DFT results

compound, space group, case, theory, remark, result
amorphous indium gallium zinc oxide with an atomic ratio of In:Ga:Zn = 3:1:1, -, "O atom (bonded to 4 In; 3.17 Å from the defect) at an O vacancy (charge +2; the missing O was bonded to 2 In and 1 Ga; nearest metals Ga at 2.1 Å, In at 2.2 Å, In at 2.3 Å, In at 3.2 Å and Zn at 3.3 Å)", DFT-r2SCAN, "not checked against measurements; a learned potential made the glass; includes a lasting rearrangement of the glass; without the cell's charged background, about 0.2 eV higher per unit of positive charge; with the core hole its sign may differ", "initial-state oxygen 1s core-electron binding energy minus its mean value in the film without defects 0.09 eV; O 1s binding energy shift in the initial-state approximation, relative to the same atom without the defect -0.04 eV"
clean NiSi(010) surface (indexed in Pnma with b as the shortest axis), -, "surface Si atom (bonded to 4 Ni and Si, and to C of the adsorbate; 0.2 Å above the adsorbate-free surface's top heavy atom; one of 2 alike) beside intact adsorbed dicobalt hexacarbonyl tert-butylacetylene, at a coverage of 0.44/nm²", RPBE ΔSCF on r²SCAN+rVV10 geometries, "its lab check passed, but had no case like this; the thin slab distorts; the surface is metastable, as it has a lower form; partly dissociated, with a bond stretched by over 18%; a bond of the surface opens", "E_B(Si 2p3/2) (E_F = 0, calibrated to one experimental line) 99.47 eV; Si 2p3/2 binding energy shift relative to the substrate peak -0.21 eV"
Al3Sc, Pm-3m, "free-standing 1.3 nm thick (110) film, 9 atomic layers, both faces Al-terminated, with 4.2 N atoms/nm² adsorbed in an ordered layer on the top face, 300 K, current along [001], by projection on atomic spheres", DFT-r2SCAN, -, "fraction of the ballistic conductance carried by the adsorbed N atoms 3.3 %; proportion of the total ballistic conductance G_bal in atomic plane 1 from the top (a plane of aluminum) 3.8 %; G_layer/G_total (ballistic, layer 2 from the top, Al/Sc) 13.2 %; proportion of the total ballistic conductance G_bal in atomic plane 3 from the top (a plane of aluminum) 5.0 %; G_layer/G_total (ballistic, layer 4 from the top, Al/Sc) 17.8 %; proportion of the total ballistic conductance G_bal in atomic plane 5 from the top (a plane of aluminum) 4.8 %"
IGZO (InGaZnO4), "P2/m, monoclinic", "Al dopant on a Ga site next to F in an interstitial position, cation-ordered structure, total magnetic moment 1 μB for q = 0 and 0 μB for q = -1", HISS, "the carrier changes its orbital on the way; from an extrapolated curve; such barriers missed their lab check, and real ones can be far lower", "height of the crossing point above the initial-state minimum in the configuration coordinate diagram, hole capture at q = -1 0.00 eV"
complex of one oxygen vacancy and 2 hydrogen atoms near the interface of orthorhombic-phase Hf0.5Zr0.5O2(100) on amorphous SiO2, -, "at a depth of 3.0 Å in orthorhombic Hf0.5Zr0.5O2, measured from interface 1", DFT-HSE06, one site in one model; this method missed its lab check, "isotropic 91Zr hyperfine splitting constant of the atom bearing the most spin density, in the -1 charge state 88.7 MHz"
substitutional Mg on Si sites at the (113) twin boundary in C54 TiSi2, -, "1.4 nm⁻² solute, setting a < b < c", DFT-r2SCAN, -, shortest Mg–Si interatomic distance 2.77 Å; shortest Mg–Ti interatomic distance 2.88 Å; Bader charge q_B of the Mg impurity 1.57 e; expansion normal to the boundary relative to the clean boundary 0.06 Å
rhombohedral lanthanum aluminate, -, Bi dopant on a La site, DFT-r2SCAN, the spin is unsure, "number of unpaired spins in charge state 0 0.0; number of unpaired spins in charge state -1 1; local magnetic moment on the Bi atom in charge state -1, within its PAW sphere 0.57 μ_B"
diffusion of the pair of substitutional Mg and a vacancy on Al sites along the Σ5 (310)[001] symmetric tilt grain boundary in CsCl-type IrAl, -, -, RPBE, not checked against measurements, "migration barrier along [001] 1.56 eV; migration barrier along [1-30] 4.36 eV; lowest-direction migration energy relative to bulk -1.00 eV; migration barrier in the easiest direction minus the bulk's, plus the segregation energy -1.06 eV"